With r²SCAN, we obtain for orthorhombic GaLaOS₂ (space group No. 57) an upper limit of the phonon spectrum of 703 cm-1, a highest LO phonon frequency at Γ of 703 cm-1, an average phonon frequency of 247 cm-1, a first-moment Debye temperature of 474 K, a max. phononic bandgap width of 76 cm-1 and a zero-point vibrational energy (ZPVE) of 46.0 meV atom⁻¹. Calculations on orthorhombic Ag₂CaSiSe₄ (space group No. 23) with r2SCAN and r2SCAN+rVV10 yield an index of refraction for a-polarized light of 2.790, a refractive index for polarisation parallel to the b-axis of 2.470 and a nc of 2.715. With r²SCAN, we obtain for orthorhombic GaEu₃O₆ (space group No. 36) an average on-site harmonic force constant for europium of 212 N/m, an average on-site harmonic force constant for gallium of 347 N/m and an average on-site harmonic force constant for oxygen of 162 N/m. Calculations on luzonite-type In₀.₂₅Ga₀.₇₅As with r2SCAN+rVV10 (remark: without LO-TO splitting) yield a highest Γ-point phonon frequency of 255 cm-1. With r²SCAN, we obtain for orthorhombic VBa₂N₃ (space group No. 64) a total (electronic + ionic) dielectric constant of 21.3. With r²SCAN, we obtain for tetragonal NaRbO (space group No. 129) a V/N of 17.8 Å3/atom. Calculations on free holes in hexagonal ordered Ba₀.₅Ca₀.₅As (space group No. 187) with r2SCAN + spin-orbit coupling (remark: The undoped crystal's own electrons and holes change the coefficient by 10 μV/K or more up to 10¹⁸ per cm³ at 300 K, up to 10¹⁹ at 600 K and up to 10²⁰ at 900 K, and the second set's often at heavier doping and lower temperature too. Those values, of which some even have their sign reversed, hang on the gap, and on giving electrons and holes the same relaxation time. r2SCAN usually makes a gap too narrow. HSE06 gives these bands a gap of 0.44 eV) yield a Seebeck coefficient (1e+18 cm⁻³ doping, 300 K) of 92 uV/K, a Seebeck coefficient (1e+19 cm⁻³ doping, 300 K) of 245 uV/K, a Seebeck coefficient (1e+20 cm⁻³ doping, 300 K) of 98 uV/K and a Seebeck coefficient (1e+21 cm⁻³ doping, 300 K) of 38 uV/K. Calculations on rhombohedral Cu₄SrAs₂ (space group No. 166) with r²SCAN (remark: has imaginary modes) yield a largest imaginary phonon frequency of -44 cm-1 and an upper limit of the phonon spectrum of 220 cm-1.